crystal	system	theory	remark	binding energy (positive if bound) relative to interstitial H 5.4 Å into the amorphous HfO2, Fermi level at the VBM of amorphous In2O3 [eV]	binding energy versus interstitial H 5.4 Å into amorphous HfO2, positive if bound, n-type limit with E_F at the a-In2O3 CBM [eV]
missing O atom with H added, near the boundary of amorphous HfO2 on amorphous In2O3	at a depth of 5.4 Å in amorphous HfO2 from interface 1	r²SCAN	one site in one model; a nearby site is lower; a lower state of another sort isn't counted; a lower structure may be missing; the passivant doesn't stay bonded at the defect; includes a wider rearrangement of the stack; not checked against measurements	1.35	1.35